First-principles data

| Formula | Space group | System | Theory | Remark | Result |
|---|---|---|---|---|---|
| ZrTiSiGe | #6 | - | BEEF-vdW | doubtful: the average over energy may be far from the value at the Fermi level itself, and can even change the other way | average DOS within approximately ±0.4 eV of the Fermi level 0.451 states/eV per atom |
| CrAl₂ | - | thin (001)-oriented layer, thickness ≈ 12 Å, In substituted for the outermost Al | r2SCAN | - | average DOS within approximately ±0.2 eV of the Fermi level 0.407 states/eV per atom; spin polarization around the Fermi energy 6.67 %; largest local spin magnetic moment μ_spin 3.559 Bohr magnetons |
| Zr₂Nb₂C₃ | #166 | neutral vacancy on the zirconium sublattice (V_Zr), 28-atom host supercell | HSE06 | - | average DOS within approximately ±0.4 eV of the Fermi level 0.383 states/eV per atom |
| AuSn2Sb | R-3m | (10-10) surface, 4.8 Å film | PBEsol | - | surface energy per unit area 0.46 J m-2 |
| Li₂SrGeS₄ (100) | #121 | 16.3 Å thick | PBEsol | - | IP 6.41 eV |
| La₅Ga₄Al | #123 | - | HISS | - | computed energy gap 0.00 eV |
| CdHg4S5 | I-4 | - | PET-OMAD-S (machine-learned potential) | - | average volume per atom 25.2 A^3/atom |
| MgCdZn2O4 | P-42m | neutral Zn vacancy, 32-atom cell | PBEsol+SOC | - | cell spin magnetic moment 1.933 Bohr magnetons; largest local spin magnetic moment μ_spin 0.230 Bohr magnetons; max. abs. orbital moment on a single atom 0.003 Bohr magnetons |